First-principles data

Task: estimate the r²SCAN result for cleavage on the (101) plane of In [I4/mmm] (body-centred tetragonal structure, cut between atomic planes 2.72 Å apart) (remark: in r2SCAN the structure is unstable, or nearly so, even before it's strained).
Answer: number of broken bonds per unit area 31.1 per nm² and longitudinal stiffness coefficient C_nnnn along the plane normal n 53 GPa

Task: estimate the r²SCAN result for cleavage fracture on (001) planes in TaAl₃ [I4/mmm] (D022 structure, cut between atomic planes 2.12 Å apart, with Al outermost on one side and Ta and Al on the other).
Answer: number of broken bonds per unit area 54.5 per nm² and longitudinal stiffness coefficient C_nnnn along the plane normal n 303 GPa

Q: What does r²SCAN give for cleavage fracture on (111) planes in SiC [F4̄3m] (cut between atomic planes 1.89 Å apart, with Si outermost on one side and C on the other)?
A: The number of broken bonds per unit area is 12.2 per nm² and the longitudinal stiffness coefficient C_nnnn along the plane normal n is 578 GPa.

Q: What does r²SCAN give for cleavage fracture on (100) planes in WSi₂ [I4/mmm] (C11b structure, cut between atomic planes 1.61 Å apart, with W and Si outermost on both sides)?
A: The number of broken bonds per unit area is 47.9 per nm² and the longitudinal stiffness coefficient C_nnnn along the plane normal n is 457 GPa.

Q: What does r²SCAN give for cleavage fracture on (101) planes in NiSi [Pnma] (MnP-type structure, axes b < a < c, cut between atomic planes 0.71 Å apart, with Si outermost on both sides)?
A: The number of broken bonds per unit area is 47.5 per nm² and the longitudinal stiffness coefficient C_nnnn along the plane normal n is 331 GPa.

Task: estimate the r²SCAN result for cleavage on the (111) plane of ZrC [Fm-3m] (cut between atomic planes 1.36 Å apart, with Zr outermost on one side and C on the other).
Answer: number of broken bonds per unit area 31.2 per nm² and longitudinal stiffness coefficient C_nnnn along the plane normal n 448 GPa

Task: estimate the r²SCAN result for cleavage fracture on (310) planes in Mo [Im3̄m] (cut between atomic planes 1.00 Å apart).
Answer: number of broken bonds per unit area 63.7 per nm² and longitudinal stiffness coefficient C_nnnn along the plane normal n 465 GPa

Task: estimate the r²SCAN result for cleavage on the (111) plane of TiSi2 [Fddd] (C54 structure, axes b < a < c, cut between atomic planes 0.28 Å apart, with Si outermost on both sides).
Answer: number of broken bonds per unit area 57.7 per nm² and longitudinal stiffness coefficient C_nnnn along the plane normal n 308 GPa

Q: What does r²SCAN give for cleavage on the (11-20) plane of Ru [P63/mmc] (cut between atomic planes 1.35 Å apart)?
A: The number of broken bonds per unit area is 60.1 per nm² and the longitudinal stiffness coefficient C_nnnn along the plane normal n is 603 GPa.

Task: estimate the r²SCAN result for cleavage fracture on (100) planes in Pt₂Si [I4/mmm] (cut between atomic planes 1.97 Å apart, with Pt and Si outermost on both sides).
Answer: number of broken bonds per unit area 34.0 per nm² and longitudinal stiffness coefficient C_nnnn along the plane normal n 321 GPa

Q: What does r²SCAN give for cleavage fracture on (111) planes in CaF₂ [Fm3̄m] (fluorite-type structure, cut between atomic planes 1.57 Å apart, with F outermost on both sides)?
A: The number of broken bonds per unit area is 39.1 per nm² and the longitudinal stiffness coefficient C_nnnn along the plane normal n is 137 GPa.

Q: What does r²SCAN give for cleavage fracture on (111) planes in TiN [Fm3̄m] (cut between atomic planes 1.22 Å apart, with N outermost on one side and Ti on the other)?
A: The number of broken bonds per unit area is 38.7 per nm² and the longitudinal stiffness coefficient C_nnnn along the plane normal n is 542 GPa.